Calculated properties

* orthorhombic Ba<sub>2</sub>SiO<sub>4</sub>, point defect Se<sub>Si</sub>, 1-in-4 replacement: HSE06 calculated largest energy gap near the Fermi level 4.312 eV, calculated energy of the lowest unoccupied state relative to the highest occupied state 4.312 eV
* triclinic GeSi<sub>7</sub> [No. 1]: M11 calculated largest energy gap near the Fermi level 5.460 eV, calculated energy of the lowest unoccupied state relative to the highest occupied state 5.460 eV
* Y3TaO7 [Cmcm], Hf substituting for Y (8-fold site), 1 in 12: HSE06 calculated largest energy gap near the Fermi level 3.293 eV, calculated energy of the lowest unoccupied state relative to the highest occupied state 1.547 eV, net magnetic moment of the simulation cell (spin only) 1 μB, largest single-site spin moment (m<sub>max</sub>) 0.387 μB
* trigonal Ba<sub>3</sub>SrNb<sub>2</sub>O<sub>9</sub> [No. 164], point defect Au<sub>Nb</sub>, 1-in-4 replacement: B3PW91 calculated largest energy gap near the Fermi level 3.888 eV, calculated energy of the lowest unoccupied state relative to the highest occupied state 3.888 eV
* SrAsH [P21/m], neutral As vacancy, 48-atom cell: r²SCAN+D3(BJ)-ATM calculated largest energy gap near the Fermi level 1.039 eV, calculated energy of the lowest unoccupied state relative to the highest occupied state 0.000 eV
* trigonal NaSnGaF<sub>6</sub> [No. 149], neutral point defect V<sub>F</sub>, 27 atoms per supercell: WC calculated largest energy gap near the Fermi level 1.818 eV, calculated energy of the lowest unoccupied state relative to the highest occupied state 0.525 eV
* GaAlS<sub>3</sub>, neutral point defect V<sub>S</sub> (next to 3 Al and 1 Ga) in a sheet, 20 atoms per supercell: HSE12s calculated largest energy gap near the Fermi level 2.963 eV, calculated energy of the lowest unoccupied state relative to the highest occupied state 2.963 eV
* La3SO3 [R-3], neutral Cu interstitial, 28-atom cell: optB88-vdW calculated largest energy gap near the Fermi level 2.306 eV, calculated energy of the lowest unoccupied state relative to the highest occupied state 0.000 eV
* triclinic LiC<sub>2</sub>HO<sub>2</sub> [No. 2], point defect As<sub>O</sub> (site 2 of 2), 1-in-16 replacement: HSE06 (remark: doubtful: the cell isn't fully relaxed) calculated largest energy gap near the Fermi level 1.975 eV, calculated energy of the lowest unoccupied state relative to the highest occupied state 1.975 eV, net magnetic moment of the simulation cell (spin only) 1 μB, largest single-site spin moment (m<sub>max</sub>) 0.248 μB
* chalcopyrite CuInSe<sub>2</sub> [No. 122], point defect Fe<sub>Cu</sub>, 25% Fe doping: TASK calculated largest energy gap near the Fermi level 0.384 eV, calculated energy of the lowest unoccupied state relative to the highest occupied state 0.000 eV [measured: undoped CuInSe2 (chalcopyrite, I-42d): band gap 1.02 eV (approximate)]
* monoclinic In<sub>4</sub>AlN<sub>5</sub> [No. 8], neutral point defect V<sub>N</sub> (site 5 of 5), 30 atoms per supercell: rev-vdW-DF2 calculated largest energy gap near the Fermi level 1.309 eV, calculated energy of the lowest unoccupied state relative to the highest occupied state 0.000 eV
* AuInCr4S8 [F-43m]: HISS calculated largest energy gap near the Fermi level 1.360 eV, calculated energy of the lowest unoccupied state relative to the highest occupied state 1.360 eV, largest single-site spin moment (m<sub>max</sub>) 3.018 μB
* monoclinic TlCu<sub>2</sub>TaS<sub>4</sub> [No. 6]: r²SCAN calculated largest energy gap near the Fermi level 1.985 eV, calculated energy of the lowest unoccupied state relative to the highest occupied state 1.985 eV
* rhombohedral Ga<sub>6</sub>PAs<sub>5</sub> [No. 146]: PBEsol calculated largest energy gap near the Fermi level 0.640 eV, calculated energy of the lowest unoccupied state relative to the highest occupied state 0.640 eV
* monoclinic CdBiS<sub>2</sub>Cl [No. 12], point defect Te<sub>Cl</sub>, 1-in-6 replacement: LC-ωPBE calculated largest energy gap near the Fermi level 5.689 eV, calculated energy of the lowest unoccupied state relative to the highest occupied state 5.689 eV, net magnetic moment of the simulation cell (spin only) 1 μB, largest single-site spin moment (m<sub>max</sub>) 0.579 μB
* trigonal ZnCdTe<sub>2</sub> [No. 156]: LDA calculated largest energy gap near the Fermi level 0.617 eV, calculated energy of the lowest unoccupied state relative to the highest occupied state 0.617 eV
* BaMnS2O8 [P321], neutral Mn-on-S antisite, 36-atom cell: HSE06 calculated largest energy gap near the Fermi level 2.193 eV, calculated energy of the lowest unoccupied state relative to the highest occupied state 0.671 eV, net magnetic moment of the simulation cell (spin only) 16 μB, largest single-site spin moment (m<sub>max</sub>) 4.473 μB
* tetragonal BeZnS<sub>2</sub> [No. 122], point defect Cu<sub>Zn</sub>, 1-in-8 replacement: DD-r²SCANH calculated largest energy gap near the Fermi level 3.500 eV, calculated energy of the lowest unoccupied state relative to the highest occupied state 0.000 eV, largest single-site spin moment (m<sub>max</sub>) 0.366 μB
* trigonal In<sub>5</sub>GaSe<sub>4</sub>S<sub>2</sub> [No. 156], point defect P<sub>S</sub> (site 2 of 2), 1-in-6 replacement: BEEF-vdW (remark: doubtful: the moment doesn't fit the electron count, so bands are partly filled on this k-mesh) calculated largest energy gap near the Fermi level 0.212 eV, calculated energy of the lowest unoccupied state relative to the highest occupied state 0.000 eV
* tetragonal MgZnS<sub>2</sub> [No. 115], at a (001) biaxial strain of +1.5%: SCAN calculated largest energy gap near the Fermi level 3.105 eV, calculated energy of the lowest unoccupied state relative to the highest occupied state 3.105 eV
* triclinic InGa<sub>5</sub>Al<sub>2</sub>Sb<sub>8</sub> [No. 1], neutral point defect Ga<sub>Al</sub> (site 1 of 2), 32 atoms per supercell: HSE12 calculated largest energy gap near the Fermi level 0.809 eV, calculated energy of the lowest unoccupied state relative to the highest occupied state 0.809 eV
* Rb2BaO2 [C2/m], Na substituting for Ba, 1 in 7: HSE06 calculated largest energy gap near the Fermi level 0.701 eV, calculated energy of the lowest unoccupied state relative to the highest occupied state 0.000 eV, net magnetic moment of the simulation cell (spin only) 1 μB, largest single-site spin moment (m<sub>max</sub>) 0.149 μB
* Ca2VN3 [Cmc21], P substituting for N (4-fold site), 1 in 18: PBEsol calculated largest energy gap near the Fermi level 1.772 eV, calculated energy of the lowest unoccupied state relative to the highest occupied state 1.772 eV
* SnPtO<sub>4</sub>, point defect Ge<sub>Sn</sub> in a sheet, 25% Ge doping: LDA calculated largest energy gap near the Fermi level 2.004 eV, calculated energy of the lowest unoccupied state relative to the highest occupied state 2.004 eV